Mg3PoSe2 [Cmc2_1] / r2SCAN+rVV10 / net magnetic moment μ 0.00 μ_B/atom
dipotassium diselenide (KSe) [P-62m] / PBE / net magnetic moment μ 0.00 μ_B/atom
silver tantalate (AgTaO3) [Im-3] / r2SCAN / net magnetic moment μ 0.00 μ_B/atom
Cs2GeO3 [Cmc21] / PBE / net magnetic moment μ 0.00 μ_B/atom
M-niobia [I4/mmm] / r2SCAN+rVV10 / net magnetic moment μ 0.00 μ_B/atom
Na2CuV2F14 [P2_1/c] / r2SCAN+U+rVV10 (remark: the magnetic order is undecided) / net magnetic moment μ 0.05 μ_B/atom
Na2In3 [P4/m] / r2SCAN / net magnetic moment μ 0.00 μ_B/atom
GdTe [P-6m2] / r2SCAN / net magnetic moment μ 3.98 μ_B/atom
Gd3CSe2F [P6_3/mmc] / PBE / net magnetic moment μ 1.00 μ_B/atom
NaLuTe2 [R-3m] / PBE / net magnetic moment μ 0.00 μ_B/atom
Sr2FeO3Br [I4mm] / r2SCAN+U+rVV10 / net magnetic moment μ 0.00 μ_B/atom
CaC8O [Pmmm] / r2SCAN+rVV10 (remark: the magnetic order is undecided) / net magnetic moment μ 0.01 μ_B/atom
Y2Rh3Si2 [C2/m] / r2SCAN / net magnetic moment μ 0.00 μ_B/atom
FePdF4 [Cmmm] / r2SCAN+U / net magnetic moment μ 0.00 μ_B/atom
CsP2N3F2 [Pmn2_1] / r2SCAN / net magnetic moment μ 0.00 μ_B/atom
MnVO4 [C2/c] / PBE / net magnetic moment μ 0.00 μ_B/atom
ScRu2Be3 [P6/mmm] / PBE / net magnetic moment μ 0.00 μ_B/atom
VOCl [Pmmn] / r2SCAN / net magnetic moment μ 0.00 μ_B/atom
Mn2ZnPo4 [Fd-3m] / r2SCAN / net magnetic moment μ 1.15 μ_B/atom
CaMg2Pt [Pnma] / r2SCAN / net magnetic moment μ 0.00 μ_B/atom
EuCr2B6 [Immm] / PBE / net magnetic moment μ 0.00 μ_B/atom
MnFe3O8 [C2/m] / r2SCAN / net magnetic moment μ 0.00 μ_B/atom
Li4Sn [Fm-3m] / r2SCAN / net magnetic moment μ 0.00 μ_B/atom
strontium telluride (SrTe) [P6_3/mmc] / PBE / net magnetic moment μ 0.00 μ_B/atom